Computed values

When the (010) surface of GaAl2P3 [Imm2] (11.6 Å film) is calculated with DFT (PBEsol), the CBM depth below vacuum is 4.39 eV.
We ran revPBE on a two-dimensional crystal of SnSe₂ and found that its CBM depth below vacuum is 5.12 eV.
When a two-dimensional crystal of ordered Hf₀.₅Zr₀.₅Se₂ [No. 12] (2-layer slab) is calculated with PBE0@PBE, the CBM depth below vacuum is 4.49 eV.
When a two-dimensional crystal of FePS₃ is calculated with HSEsol, the CBM depth below vacuum is 4.07 eV.